Computed values

Y2Mo2Ge2C (C2/m); DFT-PBEsol (remark: without LO-TO splitting); highest-frequency Γ mode without LO–TO splitting: 739 cm^-1
LuScNb2Si2 (P4mm, tetragonal); DFT-PBEsol; volume: 18.6 Å3/atom
Co3AuSb12 (R-3, rhombohedral), neutral missing Sb atom (VSb) (next to 1 Au, 1 Co and 2 Sb), supercell of 32 atoms; DFT-HSE06; electronic density of states near the Fermi level (within about 0.4 eV): 0.219 states/eV per atom
AgSbO3 (C2/m, monoclinic), neutral missing O atom (VO) (site 2 of 2), 30-site supercell, all Δμ = 0 relative to the elemental phases; DFT-HSE06 (remark: doubtful: it includes the strain energy of another functional's geometry); formation energy E_f: 3.22 eV
CsCdTlCl6 (P312), (11-20) surface, 10.2 Å film; DFT-r2SCAN; surface energy γ: 0.17 J/m²
OsO2Cl2 (Fmmm, orthorhombic); r2SCAN+D3(BJ); volume: 19.0 Å3/atom
Zr6MnSn2 (P-62m); PET-OMat-S (machine-learned potential); compression modulus: 103 GPa
BaV2F6 (P-31m, trigonal), (10-11)-oriented surface, 14.3-Å-thick slab; DFT-PBEsol (remark: not the ground state); highest spin moment of any atom: 2.363 μ_B
NiAl5 (P4/mmm, tetragonal); PBEsol+DMFT; calculated band-gap energy: 0.00 eV
Ba3GaO5 (I4/mcm), neutral O vacancy (6-fold site), 36-atom cell, from the pure elements; DFT-r2SCAN; formation energy E_f: 0.25 eV
MnPd10 (C2/m), (001) surface, 17.7 Å film; GAM; work function φ: 4.62 eV
Cs3GaF6 (R-3, rhombohedral), (11-20)-oriented surface, 6.7-Å-thick slab; DFT-HSE06; average distance from each atom to its closest neighbor: 2.200 angstrom; separation of the film's two opposite outermost atomic planes: 5.030 angstrom; shortest interatomic distance: 1.868 angstrom
RbAlS2 (Ama2, orthorhombic), P dopant on a S site (PS) (5-fold site), 1/16 substitution; DFT-r2SCAN; net spin magnetization integrated over the cell: 1 μ_B; highest spin moment of any atom: 0.444 μ_B
FeIr6Pt (P4/mmm, tetragonal), Ru dopant on an Ir site (RuIr) (next to 2 Fe, 8 Ir and 2 Pt), 1/24 substitution; r2SCAN+rVV10; electronic density of states near the Fermi level (within about 0.4 eV): 1.021 states/eV per atom; DOS spin polarization near EF: 14.12 %; net spin magnetization integrated over the cell: 11.59 μ_B; highest spin moment of any atom: 3.213 μ_B
Y2ScGa2 (P4/mbm, tetragonal), Lu dopant on an Y site (LuY), 1/12 substitution; DFT-r2SCAN; energy of substitution: 0.15 eV
ordered Ta0.5Nb2.5W (I4/mmm, tetragonal), (1 0 0)-oriented surface, 11.4-Å-thick slab; r2SCAN+SOC; calculated band-gap energy: 0.00 eV